| formula | symmetry | case | functional | remark | result |
|---|---|---|---|---|---|
| Na2H4Te2O7 | #2 | conduction-band electrons | HSE06+SOC | - | thermopower S with 1e+18 carriers/cm³ at 900 K -764 uV/K; thermopower S with 1e+19 carriers/cm³ at 900 K -565 uV/K; thermopower S with 1e+20 carriers/cm³ at 900 K -367 uV/K; thermopower S with 1e+21 carriers/cm³ at 900 K -168 uV/K |
| Cd4TeS3 | R3m | electrons | r2SCAN+SOC | The undoped crystal's own electrons and holes change the coefficient by 10 μV/K or more up to 10¹⁸ per cm³ at 300 K, up to 10¹⁹ at 600 K and up to 10¹⁹ at 900 K, and the second set's often at heavier doping and lower temperature too. Those values hang on the gap, and on giving electrons and holes the same relaxation time. r2SCAN usually makes a gap too narrow. HSE06 gives these bands a gap of 0.37 eV | thermopower S with 1e+18 carriers/cm³ at 900 K -60 uV/K; thermopower S with 1e+19 carriers/cm³ at 900 K -90 uV/K; thermopower S with 1e+20 carriers/cm³ at 900 K -77 uV/K |
| Bi3TaO7 | #2 | conduction-band electrons | HSE06+SOC | - | thermopower S with 1e+18 carriers/cm³ at 900 K -758 uV/K; thermopower S with 1e+19 carriers/cm³ at 900 K -559 uV/K; thermopower S with 1e+20 carriers/cm³ at 900 K -360 uV/K; thermopower S with 1e+21 carriers/cm³ at 900 K -156 uV/K |
| CsIO3 | #160 | conduction-band electrons | r2SCAN+SOC | - | thermopower S with 1e+18 carriers/cm³ at 900 K -599 uV/K; thermopower S with 1e+19 carriers/cm³ at 900 K -402 uV/K; thermopower S with 1e+20 carriers/cm³ at 900 K -215 uV/K; thermopower S with 1e+21 carriers/cm³ at 900 K -97 uV/K |